Simulation summary

According to r2SCAN+U, harmonic, Be1 Mg1 Te2 (I$\bar{4}$2d, no. 122) has a lowest optical phonon frequency at Γ from r2SCAN+U (negative if imaginary) of 70 1/cm, an ω$_{max}$(Γ) (r2SCAN+U, no LO-TO splitting) of 448 1/cm, a lowest phonon frequency at cell-doubling wave vectors (r2SCAN+U, negative if imaginary) of 52 1/cm, a wavenumber of the largest imaginary mode at the r²SCAN+U level (written as negative, 0 if absent) of 0 1/cm, a phonon ω$_{max}$ (r2SCAN+U) of 457 1/cm and an average phonon frequency (r2SCAN+U) of 211 1/cm.
According to harmonic phonons (r2SCAN+U+rVV10, with PBEsol+U's Born charges), K$_{6}$Li$_{2}$MnW$_{6}$O$_{24}$·12H$_{2}$O (R$\bar{3}$m, no. 166) has a lowest optical phonon frequency at Γ from r2SCAN+U (negative if imaginary) of 18 1/cm, an ω$_{max}$(Γ) (r2SCAN+U, no LO-TO splitting) of 3702 1/cm, a lowest phonon frequency at cell-doubling wave vectors (r2SCAN+U, negative if imaginary) of 16 1/cm, a wavenumber of the largest imaginary mode at the r²SCAN+U level (written as negative, 0 if absent) of 0 1/cm, a phonon ω$_{max}$ (r2SCAN+U) of 3720 1/cm and an average phonon frequency (r2SCAN+U) of 780 1/cm.